## PbCd3S4 [Cm, monoclinic], (010) slab, 8.4 Å thick
HSE06 results
theoretical band gap E_g: 2.4 eV

## Ru2PtAg [R3m, rhombohedral]
r2SCAN+SOC results
theoretical band gap E_g: 0.0 eV